DFT results

When the Mg_Al–Mg_Al center in wurtzite AlN (charge +1, spin 3/2, about C1 symmetry, nucleus: Al with 4 N at 1.86 to 1.91 Å, 3.74 Å from the atom with the most spin) is calculated with DD-PBE0 on HSE06 geometries (remark: the isotropic part lacks core polarization), the ²⁷Al Fermi contact coupling A_iso is -10.6 MHz and the ²⁷Al anisotropic hyperfine constant b (A∥ = a + 2b) is 0.63 MHz.
We ran DD-PBE0 on HSE06 geometries on the Zr_Al–La_Al center in alpha-Al₂O₃ in R3̄c (charge +2, spin 1/2, about C1 symmetry, nucleus: Al with 6 O at 1.77 to 2.24 Å, 2.24 Å from the atom with the most spin) (remark: the isotropic part lacks core polarization) and found that its ²⁷Al Fermi contact coupling A_iso is -22.2 MHz and its ²⁷Al anisotropic hyperfine constant b (A∥ = a + 2b) is 0.38 MHz.